DFT results

[hybrid DFT (HSE06)] interstitial O near the interface of SiO2 on Si(001) (model 2), 5.7 Å into the amorphous SiO2 from interface 2, bonded to 1 O + 1 Si at charge 0, bonded to 2 Si at charge -2 (remark: one site in one model): net spin moment (charge state 0) = 0.00 μB, length of the O atom's shortest bond, to O (charge state 0) = 1.434 Å, intrinsic atomic orbital (IAO) charge of the O atom (charge state 0) = -0.50 e